First-principles data

- amorphous SiO₂ bearing 2.1 trimethylsiloxy groups and 2.1 OH groups per nm², etch step (*O)3Si(OSi(CH3)3) + HF(g) + HF(g) → (*O)2SiF(OSi(CH3)3) + *OH + HF(g) (HF breaking the Si-O back bond, with a second HF as the proton's relay), Si center with Si-O distances of 1.60, 1.60, 1.66 and 1.66 Å before reaction, 1.66 Å bond cleaved, 1.45 nm² simulation cell: r2SCAN+rVV10 (remark: one patch of a glass that a learned potential made; one site of one small amorphous model; the reference surface relaxed to a lower form) highest occupied level of the slab (before the step, relative to vacuum) -6.96 eV, lowest unoccupied level of the slab (before the step, relative to vacuum) -1.28 eV, change in the cell's outward dipole (at the transition state, from the surface before the step) -0.13 e Å, Hirshfeld charge of the reacting Si atom (at the transition state) 0.58 e
- amorphous TiSi2O6, one Kr atom, at one cell's bottleneck, in a ring of 4 Ti, 4 Si and 8 O atoms, centred 1.81 Å from the nearest atom of the undisturbed glass, closest contact Kr to O 2.78 Å, at the transition state: r2SCAN+rVV10 (remark: a learned potential made the glass; bonds of the glass change) harmonic wavenumber of the guest with the glass held still (highest mode) 180 cm-1, harmonic wavenumber of the guest with the glass held still (2nd highest mode) 110 cm-1
- gallium nitride, Ca_Ga–Mn_Ga pair, net magnetization 3 μB (q = 0), 4 μB (q = -1): r2SCAN (remark: such values missed their lab check) relaxation energy (charge 0, from the geometry of charge -1) 0.56 eV, Huang Rhys factor (charge 0, from the geometry of charge -1) 9.4, effective phonon energy (charge 0, along the 0/-1 configuration coordinate) 52 meV, relaxation energy (charge -1, from the geometry of charge 0) 0.62 eV, Huang Rhys factor (charge -1, from the geometry of charge 0) 11, effective phonon energy (charge -1, along the 0/-1 configuration coordinate) 52 meV
- SiCl₂OCH(CH₃)₂(ads) → CH₃CH(CH₃)O(ads) + SiCl₂(ads) on mixed-terminated (Si/Ti) Ti₅Si₃(0001): r2SCAN+rVV10//rev-vdW-DF2 (remark: the same calculation in rev-vdW-DF2 missed its lab check; run without spin, with rev-vdW-DF2's change with spin added; the program warned about an electronic state; the barrier may be too low, as DFT didn't follow the whole path) activation barrier from the adsorbed reactant 1.13 eV
- single nickel adatom at an A-type step, with its square microfacet, on Cu(111): transition-state theory on RPBE with r2SCAN+rVV10's prefactor (remark: the same calculation in r2SCAN+rVV10 missed its lab check on barriers; only a scale, as the barrier is under 3 kT) rate per path of hopping on the terrace (25 °C) 2.4e+11 s⁻¹, rate per path of hopping on the terrace (100 °C) 3.7e+11 s⁻¹, rate per path of hopping on the terrace (250 °C) 6.2e+11 s⁻¹, rate per path of hopping on the terrace (400 °C) 8.1e+11 s⁻¹
- product complex of the gas-phase ligand exchange Rh(hfac)(CO)2 + SiH(CH3)3 → RhH(CO)2 + Si(CH3)3(OC(CF3)(CHC(CF3)(O))), singlet; hfac: hexafluoroacetylacetonate: ωB97M-V//ωB97X-D3(BJ) (remark: not checked against measurements) enthalpy at 298 K relative to the separated reactants 15.9 kJ/mol
- gaseous VH4, name: vanadium tetrahydride: binary-encounter-Bethe (BEB) theory on G0W0 levels//ωB97X-D3(BJ) (remark: not checked against measurements) total electron-impact ionization cross section at 10 eV 0.00233 Å², total electron-impact ionization cross section at 12 eV 0.149 Å², total electron-impact ionization cross section at 15 eV 1.18 Å², total electron-impact ionization cross section at 20 eV 2.72 Å², total electron-impact ionization cross section at 30 eV 4.52 Å², total electron-impact ionization cross section at 50 eV 5.70 Å²
- reaction HCOOH* → HCOO* + H* on Ru(0001) precovered with 2.9 TMM per nm², 1.02 nm² cell, tmm: trimethylenemethane: rev-vdW-DF2 (remark: this method missed its lab check on clean surfaces' barriers; the barrier may be too high, as the path starts above the reactants' lowest state) activation barrier from the adsorbed reactant 0.44 eV, reverse activation barrier from the separately adsorbed products 1.39 eV, energy of the transition state less that on the clean surface, both relative to the gas 0.45 eV
- Ge(100)-(2×1), with one H on each dimer atom, etch step (*Ge)2(*GeH)GeH + N2O(g) → (*Ge)2GeH-O-*GeH + N2(g) (N2O inserting O into the Ge-Ge dimer bond), 1.28 nm² cell: r2SCAN+rVV10 length of the new Ge-O bond in the product (shorter of two) 1.80 Å, length of the new Ge-O bond in the product (longer of two) 1.80 Å
- OsAl intermetallic (Pm-3m), La_Os, Δμi ≤ 0 and vacancy E_f ≥ 0 as the only bounds on the rich limits, no limits from other compounds: r2SCAN (remark: not checked against measurements) solution energy (Os-rich, La from bulk La) 3.14 eV, solution energy (Al-rich, La from bulk La) 2.26 eV
- gas-phase conversion of MoOCl₃ to MoO(SiCl₃)Cl₂ via silylation by Si₂Cl₆ with release of SiCl₄: ωB97X-D3(BJ) Mo-Si distance (new bond in the first product) 2.47 Å, Mo-Si Mayer bond order (new bond in the first product) 0.96, Hirshfeld charge on the Mo in the first product 0.63 e, Si-Cl distance (new bond in the second product) 2.02 Å, Si-Cl Mayer bond order (new bond in the second product) 1.25, Hirshfeld charge on the Si in the second product 0.34 e
- bixbyite yttrium oxide, F_O–Zr_Y pair, minimum-energy configuration at every charge state: DD-r2SCAN (remark: the supercell may bias an open shell's anisotropy; not checked against measurements) slope of the formation energy with tensile biaxial strain in the (001) plane (charge +1, Fermi level at the valence band top, minimum over orientations) 8 meV/%, slope of the formation energy with tensile biaxial strain in the (001) plane (charge +1, Fermi level at the valence band top, maximum over orientations) 37 meV/%, slope of the formation energy with tensile strain under uniaxial stress along [110] (charge +1, Fermi level at the valence band top, minimum over orientations) -13 meV/%, slope of the formation energy with tensile strain under uniaxial stress along [110] (charge +1, Fermi level at the valence band top, maximum over orientations) 43 meV/%
- aluminum nitride, Hf_Al–Hᵢ pair, charge +1, spin 1/2, about Cs symmetry, nucleus: N with 4 Al at 1.89 to 1.90 Å, 2.29 Å from the atom with the most spin: DD-PBE0 on HSE06 geometries (remark: this charge is never the stable one) isotropic ¹⁴N hyperfine coupling a 8.20 MHz, axial ¹⁴N hyperfine coupling b (A∥ = a + 2b) 3.60 MHz, quadrupole coupling eQVzz/h of ¹⁴N -0.10 MHz, net spin on the atom (in its Voronoi cell) 0.065 electrons
- SiOCH₃ adsorbate on the Si-terminated (021) surface of ZrSi₂ (axis setting c < a < b): optB88-vdW//rev-vdW-DF2 (remark: the same calculation in rev-vdW-DF2 missed its lab check) formation energy (against CH4(g), H2O(g), SiH4(g) and H2(g)) -0.47 eV
- an O vacancy with added F near the interface of SiO2 on the polar faces of 4H-SiC, 2.6 Å into the amorphous SiO2 from interface 1, the Si face, (0001), of 4H-SiC against SiO2: r2SCAN (remark: one site in one model; the carrier is trapped on other atoms nearby; not checked against measurements) binding energy (positive if bound) relative to a free F atom (charge +1 before and after) 6.43 eV
- aqueous conversion of [Zr(C9H6NO)(OH)(H2O)4]²⁺ (distorted pentagonal bipyramidal, singlet, ligand bound by 1 phenolic O and 1 ring N) to [Zr(C9H7NO)(OH)2(H2O)5]²⁺ (dodecahedral, singlet, ligand bound by 1 phenolic O, protonated at ring N), balanced by liquid water; ligand, in any protonation state: 8-hydroxyquinolinate: PBE0-D3(BJ)/SMD//B3LYP-D4 with no outer waters (remark: not checked against measurements) standard Gibbs energy change at 25 °C 23.2 kJ/mol